Calculated properties

According to TASK on r2SCAN geometries, crystalline InGaZnO₄ (R3m) at a substitutional Ti doping level of 3.1×10²¹/cm³ (Zn-site fraction 25%) (Ga/Zn layer-ordered crystal, periodic neutral dopants on C_s sites, pristine r2SCAN cell, no SOC) (remark: not checked against measurements; another form is close in energy, and other methods may prefer it; dopant states pin the Fermi level, so the carrier count is an estimate; the valence band edge is ill-defined) has an E − E_VBM of the second-lowest majority-spin Ti d level in the conduction band, band average of 4.43 eV, a lowest energy of the second-lowest majority-spin Ti d-like level lying in the conduction band, measured from the valence-band maximum of 4.19 eV, a top of the second-lowest majority-spin Ti d-derived conduction-band level, measured from the valence band maximum of 4.50 eV, an occupancy of the second-lowest spin-majority Ti d band inside the conduction band of 13 % and a Ti site projection of the second-lowest spin-majority Ti d-derived conduction-band state of 81 %.